With hybrid DFT (HSE06), we obtain for NaAgYInI$_6$ (space group R3) (+1% (0001) biaxial strain) a calculated smallest direct gap of 3.373 eV, an energy relative to the unstrained cell of 0.532 meV/atom and a mean in-plane stress, positive in tension of 0.213 GPa.

With DFT (r2SCAN), we obtain for YScInAl (space group P4mm) a formation energy of -0.51 eV/atom.

With vdW-DF3-opt1, we obtain for InAu$_2$Sb (space group Pm) (-1.5% [010] uniaxial strain) a density of states within about 0.2 eV of the Fermi level of 0.400 states/eV per atom and a mean Fermi velocity of 8.923 10⁵ m/s.

With vdW-DF3-opt1, we obtain for ordered Sn$_{0.2}$Ge$_{0.2}$Si$_{0.6}$ (space group R3m) (remark: doubtful: it includes the strain energy of another functional's geometry) a formation energy of 0.11 eV/atom.

Calculations on HfTaMg$_2$ (space group P4/mmm) with DFT (r2SCAN) yield a formation energy of 0.32 eV/atom.

Calculations on CaRh2TlSi (space group I4mm) (at 5 GPa) with DFT (PBEsol) yield a lowest optical phonon at the zone centre (negative if imaginary) of 106.1 cm⁻¹.

With DFT (PBEsol), we obtain for MgLaNO (space group Pmc2$_1$) a shear modulus (Hill average) of 26.88 GPa, a Young's modulus (Hill average) of 72.93 GPa, a Poisson's ratio (Hill average) of 0.356, a longitudinal speed of sound in a polycrystal of 4.924 km/s and a transverse speed of sound in a polycrystal of 2.325 km/s.

Calculations on Ti$_2$Nb$_2$C$_3$ (space group I4/mmm) with DFT (PBEsol) yield a volume of 11.9 Å³/atom.

Calculations on HfNbWAl9 (space group Fmm2) with hybrid DFT (HSE06) yield a volume of 15.8 Å³/atom.

Calculations on SnSi$_2$Ge$_4$C (space group Pm) with DFT (r2SCAN) yield a mean distance from Si to its nearest neighbour of 2.370 Å and a mean distance from Ge to its nearest neighbour of 2.147 Å.

Calculations on Zr2AgAuZn2 (space group P-6m2) with PET-MAD-S 1.6 (machine-learned potential) yield a bulk modulus of 104 GPa.

With PET-OMat-S (machine-learned potential), we obtain for MgTiIrIn (space group F$\bar{4}$3m) a volume of 16.9 Å³/atom.

Calculations on Rb$_3$CdH$_5$ (space group I4/mcm) (under biaxial strain of +2.4% in the (001) plane, other dimensions fixed) with DFT (r2SCAN) (remark: without LO-TO splitting) yield a highest zone-center phonon frequency of 1410 cm-1.

With TM, we obtain for Y2Mn2FeCoGe4 (space group C222) a density of states within about 0.4 eV of the Fermi level of 0.680 states/eV per atom, a spin polarisation near the Fermi level of 1.63 % and a largest spin moment on one atom of 3.013 μB.

Calculations on BaVF$_6$ (space group R$\bar{3}$m) with optB86b-vdW yield a net magnetic moment of 0.12 μB/atom.

With optB88-vdW, we obtain for V2AlC MAX phase (space group P63/mmc) (-3% uniaxial strain along [11-20]) a lowest optical phonon at the zone centre (negative if imaginary) of 106.1 cm⁻¹.

Calculations on Rh3In (space group P63/mmc) with mBEEF yield a formation energy of -0.17 eV/atom.

With DFT (PBEsol), we obtain for NdInOSe2 (space group P4/nmm) (at 1.5 GPa) a change in volume of -2.396 %.

With DFT (r2SCAN), we obtain for YbAgSb (space group F$\bar{4}$3m) (remark: doubtful) a calculated band gap of 0.00 eV.

Calculations on VFeCoGa (space group F-43m) (-1.6% biaxial strain in the (001) plane) with SevenNet-0 (machine-learned potential) yield a volume of 11.8 Å³/atom.

Calculations on NiAs-type scandium monotelluride (+2% (11$\bar{2}$0) biaxial strain) with hybrid DFT (HSE06) (remark: without LO-TO splitting) yield a highest zone-center phonon frequency of 209 cm-1.

Calculations on RbTaSCl$_4$ (space group C2) with PET-OMAD-S (machine-learned potential) yield a formation energy of -1.49 eV/atom.

With r²SCANh, we obtain for Ca$_2$PbSnO$_6$ (space group P2$_1$/c) a calculated band gap of 2.79 eV.

With DFT (r2SCAN), we obtain for Li$_2$Zn$_3$Al (space group R$\bar{3}$m) a volume of 15.8 Å³/atom.